Compound	Symmetry	Functional	V/N [Å³/atom]
SrMg4Ge3	P4/mmm, no. 123	DFT-r2SCAN	22.5
ordered Ga2Se1.5Te1.5	Cm, no. 8	DFT-PBEsol	27.8